r²SCAN+D3(BJ)-ATM predicts that rhombohedral Ba2BiNbO6 [R-3, No. 148] has a lowest zone-center optical phonon frequency (negative if imaginary) of 22.11 cm^-1, an ε∞ (isotropic average) of 5.467, a static refractive index n(0) averaged over directions of 2.338 and a birefringence (ne − no) of -0.019.
MACE-MPA-0+D3(BJ) (machine-learned potential) predicts that AcAgOSe [P4/nmm] (+1.5% biaxial strain in the (110) plane, other dimensions held) has an average in-plane stress (σxx + σyy)/2 (tensile > 0) of 2.569 GPa.
r²SCAN+rVV10 gives GeSiO4 [Cmmm] a formation energy from the elements of -2.4 eV per atom.
LDA gives rhombohedral PbHg4Se2Te3 [R3m, No. 160] a volume of 33 Å^3/atom.